Computed values

| formula | space group | functional | remark | formation energy [eV/atom] |
|---|---|---|---|---|
| orthorhombic MnFe₃Al₂ | Cmmm | PBEsol | - | -0.23 |
| Ni4Au2Ag3 | C2/m | PBEsol | - | 0.17 |
| tetragonal Sr₂TiPtO₆ | P4/mcc | r2SCAN | - | -2.58 |
| MnZn | P4/mmm | PBEsol | - | 0.10 |
| trigonal SrPtTeO₆ | P312 | LDA | - | -1.80 |
| MgLaAlO4 | Aem2 | SCAN | doubtful: it includes the strain energy of another functional's geometry | -3.25 |
| rhombohedral CdLa₂MnO₆ | R-3 | r2SCAN+rVV10 | - | -2.85 |
| rhombohedral BaIn₂O₄ | R-3m | LDA | doubtful: it includes the strain energy of another functional's geometry | -2.07 |